Calculated properties

ordered PtGe0.25Si0.75 (R3) (with the lattice vectors of Ni4GeSi3) was studied in r2SCAN meta-GGA, where its density of states N(E) averaged over approximately E_F ± 0.2 eV equals 0.217 states/eV per atom.
Within rSCAN, KBiRu2O6 (Imm2) is found to have a density of states N(E) averaged over approximately E_F ± 0.2 eV of 0.291 states/eV per atom, a degree of spin polarisation around E_F of -98.68 % and a largest atomic spin magnetic moment of 1.412 Bohr magnetons.
Within DFT-LDA, MoReS2Se2 (P3m1) is found to have a density of states N(E) averaged over approximately E_F ± 0.2 eV of 0.470 states/eV per atom.
SrPbCuO3 (Imm2) (at 5 gigapascals) was studied in DFT (PBEsol), where its density of states N(E) averaged over approximately E_F ± 0.2 eV equals 0.126 states/eV per atom.